Computed values

crystal; symmetry; case; method; remark; result; experimental value
Na14Mn2O9; P-3, trigonal; neutral O vacancy (site 2 of 3), 25-atom supercell; SCAN; -; "net spin moment of the cell 10 μB; largest spin moment on one atom 4.340 μB"; -
3C-silicon carbide; -; -; Tersoff (force field); -; bulk modulus 224 GPa; bulk modulus 211 GPa (β (3C), 298 K, from elastic constants)
cubic aluminum antimonide; -; (110) surface, slab thickness = 10.9 Å; PBEsol+D3; -; ionization potential 4.84 eV; ionisation energy 5.22 eV (single crystal, (110) face, 2e+17 carriers per cm³, 300 K, p-type, photoemission threshold)
Sb2Se2Te; R3m; sheet, 1 layer; DFT-LDA; doubtful; ionization potential 5.51 eV; -